Simulation summary

| Crystal | Symmetry | Case | Functional | Remark | Substitution energy [eV] |
|---|---|---|---|---|---|
| C4 Hf4 N1 Zr1 | R3m, no. 160 | substitutional titanium on the zirconium site (TiZr), 1 in 4 | HSE06 | - | 0.54 |
| Co2 Ga2 Y1 | Cmme, no. 67 | substitutional titanium on the yttrium site (TiY), 1 in 6 | r2SCAN | - | 1.69 |
| ordered NbW0.25Mo0.75 | P4/mmm, no. 123 | substitutional chromium on the molybdenum site (CrMo) (site 1 of 2), 1 in 12 | PET-OMat-S (machine-learned potential) | - | 0.47 |
| Al1 As2 In5 P4 | Pm, no. 6 | substitutional selenium on the phosphorus site (SeP) (site 3 of 4), 1 in 16 | PBEsol | doubtful | 0.00 |
| Si4 Ta1 W1 | C2/m, no. 12 | substitutional bismuth on the silicon site (BiSi) (next to 5 Si, 4 Ta and 1 W), 1 in 24 | rev-vdW-DF2 | doubtful: it includes the strain energy of another functional's geometry | 3.69 |
| Pd3 Se2 Te8 Ti2 | P3m1, no. 156 | substitutional zirconium on the titanium site (ZrTi) (next to 3 Se and 3 Te), 1 in 6 | r2SCAN+D3(BJ) | - | -0.90 |
| HfNi4Al3 | R-3m | Si substituting for Al (8-fold site), 1 in 12 | r2SCAN+SOC | doubtful: it includes the strain energy of another functional's geometry | 0.53 |
| Au1 F4 Sr1 | I4/mcm, no. 140 | substitutional oxygen on the fluorine site (OF), 1 in 16 | HSE06 | doubtful: this method may have relaxed the cell to another structure than the given one | 1.24 |
| Ga1 Mg2 | P63/mmc, no. 194 | substitutional calcium on the magnesium site (CaMg), 1 in 36 | WC | doubtful: it includes the strain energy of another functional's geometry | -0.82 |
| Ag3 Ba2 Sn5 | C222, no. 21 | substitutional yttrium on the barium site (YBa), 1 in 6 | r2SCAN | - | 1.52 |
| Ca2 Rh1 | Fm-3m, no. 225 | substitutional platinum on the rhodium site (PtRh), 1 in 16 | PBEsol | - | -1.54 |
| As2 Co2 Cu1 O8 | P-1, no. 2 | substitutional phosphorus on the arsenic site (PAs), 1 in 8 | r2SCAN | - | -3.80 |
| chalcopyrite CuBSe2 | - | substitutional germanium on the copper site (GeCu), 1 in 10 | GAM | doubtful: it includes the strain energy of another functional's geometry | 2.54 |
| Al1 Cu2 Ti1 | Fm-3m, no. 225 | substitutional manganese on the titanium site (MnTi), 1 in 8 | r2SCAN+rVV10 | doubtful: it includes the strain energy of another functional's geometry | 0.61 |
| ordered ZnS0.25Te0.75 | P3m1, no. 156 | substitutional antimony on the tellurium site (SbTe) (site 2 of 3), 1 in 12 | SevenNet-l3i5 (machine-learned potential) | - | 1.09 |
| Ga1 Ti3 | Pm-3n, no. 223 | substitutional germanium on the gallium site (GeGa), 1 in 8 | HSE06 | - | -0.43 |